According to rev-vdW-DF2, BuOH adsorbed on bare θ-TaN(0001), ending in Ta (associative (non-dissociative) adsorption at 1.12 nm⁻²) (remark: the surface is metastable, as it has a lower form; at best metastable, as a reacted form is lower in r2SCAN+rVV10) has a shortest bond from adsorbate O to surface Ta of 2.20 Å.